compound	symmetry	method	bulk modulus [GPa]
TaTi2CsS6	P6_3/mcm, No. 193	r2SCAN meta-GGA	33